Simulation summary

r2SCAN predicts that the (001) surface of RhSn (P213) (5.1 Å film) has a density of states within about 0.2 eV of the Fermi level of 0.493 states/eV per atom. PBEsol gives rutile VO2 (P42/mnm) a density of states within about 0.2 eV of the Fermi level of 0.507 states/eV per atom, a spin polarisation near the Fermi level of 83.18 % and a largest spin moment on one atom of 0.802 μB. PBE+D3(BJ) gives a 2D form of monoclinic NbWSe3S (Cm, no. 8) (layer count 2) a density of states within about 0.2 eV of the Fermi level of 0.626 states/eV per atom. PBEsol predicts that a (10-10)-oriented film of ditantalum carbide (≈8 Å thick, Ta → Nb substitution at the outermost Ta sites) has a density of states within about 0.2 eV of the Fermi level of 0.780 states/eV per atom. optB86b-vdW predicts that AlB2-type vanadium diboride (P6/mmm, no. 191) has a density of states within about 0.2 eV of the Fermi level of 0.416 states/eV per atom and a mean Fermi velocity of 4.801 10⁵ m/s. LDA predicts that hexagonal Re3N(11-20) (P-6m2, no. 187) (film 8.4 angstroms in thickness) has a density of states within about 0.2 eV of the Fermi level of 0.675 states/eV per atom. r2SCAN predicts that cubic LiPd2Sb(110) (Fm-3m, no. 225) (film 11.3 angstroms in thickness) has a density of states within about 0.2 eV of the Fermi level of 0.396 states/eV per atom. PBEsol gives hexagonal Hf3As2S3(10-10) (P-62m, no. 189) (film 12.3 angstroms in thickness) (remark: doubtful) a density of states within about 0.2 eV of the Fermi level of 0.134 states/eV per atom. LDA gives a sheet of NbW2S3Se3 (Cm) (2 layers) a density of states within about 0.2 eV of the Fermi level of 0.399 states/eV per atom. PBEsol gives tetragonal TiVC2 (P4/mmm, no. 123) a density of states within about 0.2 eV of the Fermi level of 0.411 states/eV per atom, a mean Fermi velocity of 4.461 10⁵ m/s, a shear modulus (Hill average) of 213.6 GPa, a Young's modulus (Hill average) of 516.7 GPa, an elastic constant C11 of 567.7 GPa and an elastic constant C12 of 191.4 GPa. PBEsol predicts that cubic YAuPb (F-43m, no. 216) has a density of states within about 0.2 eV of the Fermi level of 0.079 states/eV per atom. revPBE predicts that the (100) surface of PdAu (P4/nmm) (4.3 Å film) has a density of states within about 0.2 eV of the Fermi level of 1.063 states/eV per atom. PBEsol gives rhombohedral ZnSnBi2(11-20) (R3m, no. 160) (film 6.9 angstroms in thickness) a density of states within about 0.2 eV of the Fermi level of 0.583 states/eV per atom. r2SCAN+rVV10 gives rhombohedral PtTe (R-3m, no. 166) a density of states within about 0.2 eV of the Fermi level of 0.440 states/eV per atom and a mean Fermi velocity of 8.350 10⁵ m/s. PW91 gives a (10-10)-oriented film of niobium(III) nitride (≈8 Å thick, Nb → Hf substitution at the outermost Nb sites) a density of states within about 0.2 eV of the Fermi level of 0.377 states/eV per atom. PBE gives hexagonal close-packed iridium(10-10) (film 9.5 angstroms in thickness) a density of states within about 0.2 eV of the Fermi level of 1.209 states/eV per atom. PBEsol gives the (100) surface of Ni2Cu3 (C2/m) (7.2 Å film) a density of states within about 0.2 eV of the Fermi level of 1.267 states/eV per atom. PBEsol predicts that a (001) film of In (about 9 Å thick, with Au for the outermost In) (remark: doubtful) has a density of states within about 0.2 eV of the Fermi level of 0.332 states/eV per atom. PBEsol gives orthorhombic TaNb2N3(010) (Amm2, no. 38) (film 5.9 angstroms in thickness) a density of states within about 0.2 eV of the Fermi level of 0.578 states/eV per atom. LDA gives orthorhombic MgInAl2Si2(100) (Pmn2_1, no. 31) (film 7.9 angstroms in thickness) a density of states within about 0.2 eV of the Fermi level of 0.428 states/eV per atom. PBEsol gives orthorhombic Pd2Ni3(001) (Immm, no. 71) (film 13.5 angstroms in thickness) a density of states within about 0.2 eV of the Fermi level of 1.792 states/eV per atom, a spin polarisation near the Fermi level of -79.98 % and a largest spin moment on one atom of 0.806 μB. PBEsol gives the (10-10) surface of alpha-NiS (P63/mmc) (8.8 Å film) a density of states within about 0.2 eV of the Fermi level of 0.698 states/eV per atom. PBE gives rhombohedral ordered Ge0.75Sn0.25 (R3m, no. 160) a density of states within about 0.2 eV of the Fermi level of 0.076 states/eV per atom. PW91 predicts that hexagonal Mo3Sn (P6_3/mmc, no. 194) has a density of states within about 0.2 eV of the Fermi level of 0.644 states/eV per atom. optB88-vdW gives the (001) surface of rock-salt ZrN (Fm-3m) (18.2 Å film) a density of states within about 0.2 eV of the Fermi level of 0.323 states/eV per atom. PBEsol predicts that CuAu-type NiPt(110) (film 17.1 angstroms in thickness) has a density of states within about 0.2 eV of the Fermi level of 1.539 states/eV per atom, a spin polarisation near the Fermi level of -49.55 % and a largest spin moment on one atom of 0.842 μB. rev-vdW-DF2 predicts that WMoReS6 (Cm) has a density of states within about 0.2 eV of the Fermi level of 0.484 states/eV per atom. PBE+D3(BJ) predicts that a sheet of SbGaSe2Te (C2/m) (1 layer) has a density of states within about 0.2 eV of the Fermi level of 0.312 states/eV per atom. PW91 predicts that a (100)-oriented film of PdAg3 (thickness t ≈ 10 Å) has a density of states within about 0.2 eV of the Fermi level of 0.289 states/eV per atom. r2SCAN predicts that orthorhombic elemental tin(001) (Cmce, no. 64) (film 9.7 angstroms in thickness) (remark: doubtful) has a density of states within about 0.2 eV of the Fermi level of 0.507 states/eV per atom. LDA gives rock salt columbium carbide (Fm-3m, no. 225) a density of states within about 0.2 eV of the Fermi level of 0.374 states/eV per atom and a mean Fermi velocity of 7.978 10⁵ m/s. r2SCAN predicts that a (001)-oriented film of gold (thickness t ≈ 10 Å) has a density of states within about 0.2 eV of the Fermi level of 0.292 states/eV per atom.